compound & space group & system & functional & t(E$_{pot}$,max) [fs] & PKA displacement at the potential energy maximum [angstrom] & minimum B–B distance reached in the cell [angstrom] & minimum B–N distance reached in the cell [angstrom] & minimum N–N distance reached in the cell [angstrom] \\
\hline
BN & #216 & boron recoil atom, 117 eV PKA bonded to 4 N, 184-atom supercell, 0 K, recoil along [0.27 -0.77 1], 48° from the direction to a bonded neighbor, impact parameter 0.6 Å relative to the B atom 2.5 Å ahead, single trajectory & r²SCAN molecular dynamics & 34.4 & 6.90 & 0.93 & 0.87 & 1.57 \\